Computed values

compound & system & theory & remark & result \\
\hline
F-43m AlP with [Cd_Al] = 1.5×10²¹ cm⁻³ (6.25% of Al sites) & non-SOC calculation, ordered array of neutral impurities, host at its undoped r2SCAN lattice constants & TASK on r2SCAN geometries & not checked against measurements & impurity scattering potential for holes (rms matrix element times cell volume) at q = 0.81 Å⁻¹ and 0.16 eV from the valence band edge 120 eV Å³ \\
silicon-doped AlAs (F-43m) with a dopant concentration of 6.8×10²⁰ atoms/cm³ (3.12% of the arsenic replaced) & non-SOC calculation, ordered array of neutral impurities, host at its undoped r2SCAN lattice constants & LAK on r2SCAN geometries & not checked against measurements & impurity scattering potential for holes (rms matrix element times cell volume) at q = 0.55 Å⁻¹ and 0.17 eV from the valence band edge 100 eV Å³ \\
tin-doped GaSb (F-43m) with a dopant concentration of 5.5×10²⁰ atoms/cm³ (3.12% of the antimony replaced) & without spin-orbit coupling, r2SCAN+rVV10 cell size and shape kept as before doping, periodically spaced neutral dopants & DFT (r2SCAN) & not checked against measurements & impurity scattering potential for holes (rms matrix element times cell volume) at q = 0.52 Å⁻¹ and 0.30 eV from the valence band edge 72 eV Å³ \\
F-43m GaP with [Be_Ga] = 1.5×10²¹ cm⁻³ (6.25% of Ga sites) & non-SOC calculation, ordered array of neutral impurities, host at its undoped r2SCAN lattice constants & HSE06 on r2SCAN geometries & not checked against measurements & impurity scattering potential for holes (rms matrix element times cell volume) at q = 0.81 Å⁻¹ and 0.29 eV from the valence band edge 17 eV Å³ \\
HfS2 in space group P-3m1 doped to 1.7×10²¹ cm⁻³ with N on the S sublattice (5.56% of sites) & periodically doped bulk layered solid, neutral dopants, cell held at the pristine r2SCAN+rVV10 size and shape, no spin-orbit interaction & r2SCAN on r2SCAN+rVV10 geometries & not checked against measurements & impurity scattering potential for holes (rms matrix element times cell volume) at q = 0.76 Å⁻¹ and 0.24 eV from the valence band edge 26 eV Å³ \\
lithium-doped ZnTe (F-43m) with a dopant concentration of 2.8×10²⁰ atoms/cm³ (1.56% of the zinc replaced) & without spin-orbit coupling, r2SCAN+rVV10 cell size and shape kept as before doping, periodically spaced neutral dopants & LAK on r2SCAN geometries & not checked against measurements & impurity scattering potential for holes (rms matrix element times cell volume) at q = 0.45 Å⁻¹ and 0.14 eV from the valence band edge 19 eV Å³ \\
beryllium-doped AlP (F-43m) with a dopant concentration of 7.6×10²⁰ atoms/cm³ (3.12% of the aluminum replaced) & non-SOC calculation, ordered array of neutral impurities, host at its undoped r2SCAN lattice constants & DFT (r2SCAN) & not checked against measurements & impurity scattering potential for holes (rms matrix element times cell volume) at q = 0.57 Å⁻¹ and 0.15 eV from the valence band edge 29 eV Å³ \\
AlP (F-43m) with Cd on 3.12% of the Al sites (7.6×10²⁰ cm⁻³) & periodic array of neutral dopants, at the undoped r2SCAN lattice, no spin-orbit coupling & HSE06 on r2SCAN geometries & not checked against measurements & impurity scattering potential for holes (rms matrix element times cell volume) at q = 0.57 Å⁻¹ and 0.15 eV from the valence band edge 100 eV Å³ \\
arsenic-doped CdTe (F-43m) with a dopant concentration of 9.0×10²⁰ atoms/cm³ (6.25% of the tellurium replaced) & without spin-orbit coupling, r2SCAN+rVV10 cell size and shape kept as before doping, periodically spaced neutral dopants & HSE06 on r2SCAN geometries & not checked against measurements & impurity scattering potential for holes (rms matrix element times cell volume) at q = 0.68 Å⁻¹ and 0.19 eV from the valence band edge 98 eV Å³ \\
InAs (F-43m) with Hg on 6.25% of the In sites (1.1×10²¹ cm⁻³) & periodic array of neutral dopants, at the undoped r2SCAN+rVV10 lattice, no spin-orbit coupling & DFT (r2SCAN) & not checked against measurements & impurity scattering potential for holes (rms matrix element times cell volume) at q = 0.73 Å⁻¹ and 0.26 eV from the valence band edge 99 eV Å³ \\
F-43m BP with [Mg_B] = 2.7×10²¹ cm⁻³ (6.25% of B sites) & non-SOC calculation, ordered array of neutral impurities, host at its undoped r2SCAN lattice constants & TASK on r2SCAN geometries & not checked against measurements & impurity scattering potential for holes (rms matrix element times cell volume) at q = 0.98 Å⁻¹ and 0.48 eV from the valence band edge 160 eV Å³ \\
arsenic-doped ZnTe (F-43m) with a dopant concentration of 2.8×10²⁰ atoms/cm³ (1.56% of the tellurium replaced) & without spin-orbit coupling, r2SCAN+rVV10 cell size and shape kept as before doping, periodically spaced neutral dopants & LAK on r2SCAN geometries & not checked against measurements & impurity scattering potential for holes (rms matrix element times cell volume) at q = 0.45 Å⁻¹ and 0.14 eV from the valence band edge 30 eV Å³ \\
P-4m2 InAlP2 with 3.4×10²⁰ Mg atoms/cm³ occupying 3.12% of the In positions & ordered alloy supercell, periodic charge-neutral doping, pristine r2SCAN lattice constants, SOC not included & TASK on r2SCAN geometries & not checked against measurements & impurity scattering potential for holes (rms matrix element times cell volume) at q = 0.48 Å⁻¹ and 0.17 eV from the valence band edge 89 eV Å³ \\
InAlP2, P-4m2 phase, with 3.12% of P replaced by C (6.8 × 10^20 cm^-3) & ordered alloy supercell, periodic charge-neutral doping, pristine r2SCAN lattice constants, SOC not included & HSE06 on r2SCAN geometries & not checked against measurements & impurity scattering potential for holes (rms matrix element times cell volume) at q = 0.55 Å⁻¹ and 0.19 eV from the valence band edge 31 eV Å³ \\
P-4m2 Si3Ge with 7.5×10²⁰ Be atoms/cm³ occupying 2.08% of the Si positions & ordered alloy host, neutral dopants in a periodic supercell, site with 2 Si and 2 Ge neighbors, lattice fixed at undoped r2SCAN values, C_2v site, without spin-orbit coupling & DFT (r2SCAN) & not checked against measurements; another form is close in energy, and other methods may prefer it & impurity scattering potential for holes (rms matrix element times cell volume) at q = 0.57 Å⁻¹ and 0.32 eV from the valence band edge 100 eV Å³ \\
cadmium-doped GaSb (F-43m) with a dopant concentration of 2.7×10²⁰ atoms/cm³ (1.56% of the gallium replaced) & without spin-orbit coupling, r2SCAN+rVV10 cell size and shape kept as before doping, periodically spaced neutral dopants & DFT (r2SCAN) & not checked against measurements & impurity scattering potential for holes (rms matrix element times cell volume) at q = 0.45 Å⁻¹ and 0.22 eV from the valence band edge 69 eV Å³ \\
SiGe (F-43m) with Be on 3.12% of the Si sites (7.3×10²⁰ cm⁻³) & ordered alloy, periodic array of neutral dopants, at the undoped r2SCAN lattice, no spin-orbit coupling & LAK on r2SCAN geometries & not checked against measurements & impurity scattering potential for holes (rms matrix element times cell volume) at q = 0.57 Å⁻¹ and 0.34 eV from the valence band edge 97 eV Å³ \\
InSb (F-43m) with Be on 6.25% of the In sites (9.0×10²⁰ cm⁻³) & periodic array of neutral dopants, at the undoped r2SCAN+rVV10 lattice, no spin-orbit coupling & TASK on r2SCAN geometries & not checked against measurements & impurity scattering potential for holes (rms matrix element times cell volume) at q = 0.68 Å⁻¹ and 0.27 eV from the valence band edge 5 eV Å³ \\